Calculated properties

At the r2SCAN meta-GGA level, Lu2UO6 (P-3m1) shows a formation energy of -3.66 eV per atom.
According to r²SCAN+U+rVV10, a (30$\bar{2}$)-oriented surface of VTaO$_{5}$ (#14) has a surface energy of 0.98 J/m2.
According to r2SCAN meta-GGA, ordered In$_{1.5}$Al$_{0.5}$F$_{3}$ (#71) has a ρ$_{calc}$ of 4.54 g/cm3, an energy relative to competing phases of 84 meV/atom and an E$_{coh}$ of 4.18 eV per atom.
According to r2SCAN meta-GGA, a (01$\bar{1}$5)-oriented surface of VSeS (#160) has a surface energy of 0.31 J/m2.
At the r²SCAN+rVV10 level, CaNaKO$_{2}$ (#164) shows an exfoliation energy per unit area of 8.5 meV Å⁻².
At the r2SCAN meta-GGA level, ordered NbGaGe$_{0.5}$Si$_{0.5}$ (#51) shows a volume of 15.8 Å³ per atom.
According to r²SCAN+rVV10, Sn$_{8}$MoMg$_{7}$Sb$_{16}$ (#81) has a formation energy of -0.09 eV per atom.
According to r2SCAN meta-GGA, a (10$\bar{1}$0)-oriented surface of Ru$_{3}$Ni$_{17}$La$_{4}$ (#189) has a surface energy of 1.79 J/m2.
According to r2SCAN meta-GGA, TlGa9(OH)10F20 (P-1) has a ρ$_{calc}$ of 4.87 g/cm3, an energy relative to competing phases of 11 meV/atom and an E$_{coh}$ of 4.10 eV per atom.
According to r2SCAN meta-GGA, Pd$_{7}$Fe$_{2}$ (#162) has a modulus of rigidity of 55 GPa and a tensile modulus of 150 GPa.
At the the study of doping limits (r²SCAN, against HSE06's band edges) level, TiCa$_{7}$N$_{6}$ (#72) shows an E$_{F}$ − E$_{V}$ at the p-type doping limit of 0.70 eV.
According to r2SCAN meta-GGA, a (110)-oriented surface of RhPrGe$_{2}$ (#63) has a work function Φ of 3.28 eV.
According to r²SCAN+U, at the ground state's structure, β-Sr$_{2}$SiO$_{4}$ has a predicted Ce³⁺ 5d level position below the host CBM of 1.14 eV.
At the r2SCAN meta-GGA level, Ga$_{16}$Co$_{15}$U (#225) shows a ρ$_{calc}$ of 9.36 g/cm3, an energy relative to competing phases of 112 meV/atom, an E$_{coh}$ of 3.91 eV per atom and a DOS at the Fermi level of 0.31 per eV per atom.
According to r2SCAN meta-GGA, a (111)-oriented surface of NbTh$_{2}$LaO$_{8}$ (#121) has a surface energy of 1.13 J/m2.
At the r2SCAN meta-GGA level, Ti2TaRe5N12 (Amm2) shows a modulus of rigidity of 155 GPa and a tensile modulus of 382 GPa.